Simulation summary

Zr₈FeGa₂ in C2/m / DFT-r2SCAN / E_form -0.2 eV per atom
SrPdGa₁₁ in C2/m / DFT-r2SCAN / σ_abs/V for a small spherical nanoparticle in water at λ = 400–700 nm 6.9 μm²/μm³ / σ_abs/V for a small spherical nanoparticle in water at λ = 700–1350 nm 2.0 μm²/μm³
YCuOS in P4/nmm / DFT-r2SCAN / rigidity modulus 42.6 GPa / tensile modulus 112 GPa / negative ratio of transverse to axial strain 0.31 / crystallographic density Dx 5.50 g/cm³ / bulk modulus of elasticity 97.5 GPa / universal elastic anisotropy (AU) 0.89
HfAu₂Zn in P6₃/mmc / DFT-r2SCAN / ε1 at 633 nm 8.6 / imaginary relative permittivity (2nk) at 633 nm 13
AgIrF₅ in C2/c / DFT-r2SCAN / stiffness coefficient c11 57.7 GPa / stiffness coefficient c12 13.2 GPa / stiffness coefficient c13 38.2 GPa / stiffness coefficient c22 34.9 GPa / stiffness coefficient c23 22.9 GPa / stiffness coefficient c33 71.6 GPa
Ba₂HoO₃Cl in P4/nmm / r2SCAN shifted to the HSE06 gap (remark: 4f levels left out) / E_onset (direct absorption, α = 1/μm) 5.59 eV / calculated absorption onset relative to the band gap 0.71 eV / E_onset (direct absorption, α = 10/μm) 6.21 eV / direct-transition absorption coefficient α(589 nm) 0.00 per μm / photovoltaic efficiency limit of a 0.5 μm film from direct optical transitions 0.0 %
Ag5Zn2Ga5 in C2/m / DFT-r2SCAN / bare conduction-electron plasma energy Ep 5.96 eV / smallest principal Drude plasma energy ħω_p 5.04 eV / ħω of the lowest plasmon 11.37 eV / Q_LSP (−ε′/ε″) at 633 nm 1.1 / solar absorptance of an opaque sample 21 % / visible light transmission (VLT) through a 10 nm film 17 %
C₅H₄Br₂S₄ in P2₁/c / r2SCAN+rVV10 / n-type DOS effective mass 7.3 m_e / effective density of states in the conduction band at 300 K 4.9e+20 cm⁻³ / spacing of the two lowest CBs 0.00 eV / hole mass 5.2 m_e / effective hole mass for density of states calculations 6.9 m_e / valence band effective density of states Nv at 300 K 4.5e+20 cm⁻³
La₄YSe₅ in I4/mmm / r2SCAN+rVV10 / shortest Y–Se bond length 2.87 angstrom / shortest La–Se bond length 3.01 angstrom
RuRh₄Pt₅ in P4/mmm / DFT-r2SCAN / L* (CIELAB colour) 90 / redness (a*) 1 / b* value 2 / colour coordinate C* (CIELAB) 2
Y₆Ge₂As₃Se in C2/m / DFT-r2SCAN / E_form -1.6 eV per atom
HgInSBr in P3m1 / r2SCAN+rVV10 / E_form -0.6 eV per atom